Simulation summary

[PBEsol on HSE06 geometries] m-hafnium oxide, Ni(i) defect, charge +3, spin 1/2, about C1 symmetry, nucleus: O with 1 Ni at 1.83 Å and 3 Hf at 2.18 to 2.28 Å, 1.83 Å from the atom with the most spin: isotropic hyperfine interaction with the oxygen-17 nucleus = -3.35 MHz, anisotropic ¹⁷O hyperfine coupling constant b (A∥ = a + 2b) = 3.36 MHz, C_Q(¹⁷O) = -5.65 MHz, site spin magnetisation (Voronoi-cell integration) = 0.016 electrons
[r2SCAN on HSE06 geometries] alpha-quartz silica, V(O)-P(Si) pair, charge 0, spin 1/2, about C1 symmetry, nucleus: O with 2 Si at 1.62 to 1.64 Å, 1.64 Å from the atom with the most spin (remark: in a test radical the isotropic part was over 25% off the all-electron value): isotropic hyperfine interaction with the oxygen-17 nucleus = -41.4 MHz, anisotropic ¹⁷O hyperfine coupling constant b (A∥ = a + 2b) = -3.18 MHz
[DD-PBE0 on HSE06 geometries] hafnon (hafnium silicate), V(Si) defect, charge -3, spin 1/2, about Cs symmetry, nucleus: O with 2 Hf at 1.91 to 1.97 Å, 2.6 Å from the atom with the most spin (remark: this charge is never the stable one): isotropic hyperfine interaction with the oxygen-17 nucleus = -7.14 MHz, anisotropic ¹⁷O hyperfine coupling constant b (A∥ = a + 2b) = -2.96 MHz, C_Q(¹⁷O) = 2.12 MHz, site spin magnetisation (Voronoi-cell integration) = 0.014 electrons
[r2SCAN on HSE06 geometries] beta-gallium oxide in C2/m, N(O)-C(O) pair, charge 0, spin 1/2, on the O site with 3 Ga at a mean 1.87 Å and the O site with 3 Ga at a mean 1.87 Å, about Cs symmetry, nucleus: O with 3 Ga at 1.84 to 1.96 Å, 3.11 Å from the atom with the most spin, mean of 2 alike (remark: this charge is never the stable one; in a test radical the isotropic part was over 25% off the all-electron value): isotropic hyperfine interaction with the oxygen-17 nucleus = -18.0 MHz, anisotropic ¹⁷O hyperfine coupling constant b (A∥ = a + 2b) = -5.58 MHz
[r2SCAN on HSE06 geometries] InGaZnO4 in P2/m, Mg on Zn's site next to Zn on Ga's site, Ga and Zn ordered in rows, charge 0, spin 1/2, about C1 symmetry, nucleus: O with 1 Mg at 2.00 Å and 3 In at 2.17 to 2.18 Å, 2.85 Å from the atom with the most spin (remark: in a test radical the isotropic part was over 25% off the all-electron value): isotropic hyperfine interaction with the oxygen-17 nucleus = -3.22 MHz, anisotropic ¹⁷O hyperfine coupling constant b (A∥ = a + 2b) = -5.03 MHz
[r2SCAN on HSE06 geometries] α-alumina in R-3c, C(Al) defect, charge +3, spin 1, about C1 symmetry, nucleus: O with 3 Al at 1.79 to 1.86 Å, 2.67 Å from the atom with the most spin (remark: in a test radical the isotropic part was over 25% off the all-electron value): isotropic hyperfine interaction with the oxygen-17 nucleus = -7.63 MHz, anisotropic ¹⁷O hyperfine coupling constant b (A∥ = a + 2b) = -5.79 MHz
[DD-PBE0 on HSE06 geometries] HfZrO4 in Pc, interstitial O next to interstitial O, polar orthorhombic phase, Hf and Zr in alternate (001) planes, charge -1, spin 1/2, about C1 symmetry, nucleus: O with 1 Zr at 2.06 Å and 2 Hf at 2.07 to 2.18 Å, 2.55 Å from the atom with the most spin (remark: this charge is never the stable one): isotropic hyperfine interaction with the oxygen-17 nucleus = -4.90 MHz, anisotropic ¹⁷O hyperfine coupling constant b (A∥ = a + 2b) = -4.71 MHz, C_Q(¹⁷O) = 1.73 MHz, site spin magnetisation (Voronoi-cell integration) = 0.025 electrons
[DD-PBE0 on HSE06 geometries] antiferrodistortive strontium titanate, V(Ti) defect, charge -1, spin 1/2, about C1 symmetry, nucleus: O with 1 Ti at 1.76 Å and 4 Sr at 2.58 to 2.71 Å, 3.47 Å from the atom with the most spin (remark: this charge is never the stable one; the state is in doubt; some of the distortion may be the host's own): isotropic hyperfine interaction with the oxygen-17 nucleus = -4.63 MHz, anisotropic ¹⁷O hyperfine coupling constant b (A∥ = a + 2b) = -1.83 MHz, C_Q(¹⁷O) = 1.90 MHz, site spin magnetisation (Voronoi-cell integration) = 0.010 electrons
[DD-PBE0 on HSE06 geometries] anatase titanium dioxide, Cu(Ti) defect, charge -2, spin 1/2, about C2v symmetry, nucleus: O with 2 Ti at 1.85 to 1.92 Å and 1 Cu at 1.98 Å, 1.98 Å from the atom with the most spin, mean of 2 alike: isotropic hyperfine interaction with the oxygen-17 nucleus = -39.1 MHz, anisotropic ¹⁷O hyperfine coupling constant b (A∥ = a + 2b) = -7.59 MHz, C_Q(¹⁷O) = -1.90 MHz, site spin magnetisation (Voronoi-cell integration) = 0.043 electrons
[DD-PBE0 on HSE06 geometries] m-zirconia, N(O) defect, charge +2, spin 1/2, on the O site with 3 Zr at a mean 2.09 Å, about C1 symmetry, nucleus: O with 4 Zr at 2.14 to 2.29 Å, 2.62 Å from the atom with the most spin: isotropic hyperfine interaction with the oxygen-17 nucleus = -3.07 MHz, anisotropic ¹⁷O hyperfine coupling constant b (A∥ = a + 2b) = -2.10 MHz, C_Q(¹⁷O) = -0.88 MHz, site spin magnetisation (Voronoi-cell integration) = 0.011 electrons
[r2SCAN on HSE06 geometries] bixbyite indium oxide in Ia-3, Cr(In) defect, charge +1, spin 1, on the In site with 6 O at a mean 2.19 Å, about C2 symmetry, nucleus: O with 1 Cr at 1.91 Å and 3 In at 2.26 to 2.32 Å, 1.91 Å from the atom with the most spin, mean of 2 alike (remark: in a test radical the isotropic part was over 25% off the all-electron value): isotropic hyperfine interaction with the oxygen-17 nucleus = 1.93 MHz, anisotropic ¹⁷O hyperfine coupling constant b (A∥ = a + 2b) = 4.60 MHz